Simulation summary

Within r²SCAN+rVV10, CaInI3 (P21/m) is found to have a minimum distance from In to any other atom of 3.332 Å.